DFT results

We ran HSE12 on NiAs-type beryllium telluride and found that its density of states within about 0.2 eV of the Fermi level is 0.076 states/eV per atom. When tetragonal BaLaV₂O₅ in P4/mmm, #123 is calculated with DFT-HSE06, the density of states within about 0.2 eV of the Fermi level is 0.077 states/eV per atom, the spin polarisation near the Fermi level is 57.00 % and the largest spin moment on one atom is 1.730 μB. We ran DFT-PBEsol on Rh3ZnGa2 in P4/mmm and found that its density of states within about 0.2 eV of the Fermi level is 0.217 states/eV per atom, its shear modulus (Hill average) is 93.21 GPa, its Young's modulus (Hill average) is 243.7 GPa, its elastic constant C11 is 319.0 GPa, its elastic constant C12 is 160.6 GPa and its elastic constant C13 is 155.8 GPa. We ran DFT-r2SCAN on monoclinic GaAl₃N₃As in Cm, #8 (under an applied pressure of 4 GPa) and found that its density of states within about 0.2 eV of the Fermi level is 0.064 states/eV per atom.